Calculated properties

Formula  System  Method  Remark  Decimal logarithm of the rate constant k in reciprocal seconds at 200 °C  Decimal logarithm of the rate constant k in reciprocal seconds at 300 °C  Decimal logarithm of the rate constant k in reciprocal seconds at 400 °C
outward diffusion of H at the Ru/Si-terminated CsCl-type RuSi(110) surface  the most weakly bound atom of an adsorbed layer of 9.6 H atoms/nm² (7 per cell), with the others left on the surface, from its most stable site up to 2.15 Å deep to that on the surface, no tunneling  r²SCAN+rVV10 + harmonic transition-state theory on rescaled rev-vdW-DF2 geometries and vibrations  not checked against measurements  13.0  13.1  13.1